First-principles data

* OH-functionalized Si(111) surface with one group bonded to each top-layer Si, band of the bend of OH bonded to Si (5 modes per cell) at the reacting site before the step O-H* + SiMe3(NMe2) → O-SiMe3* + HNMe2, simulation cell of 1.2 nm²: rev-vdW-DF2 (remark: not checked against measurements; an idealized termination) absolute IR intensity A per cell (E-field perpendicular to the surface) 140 km/mol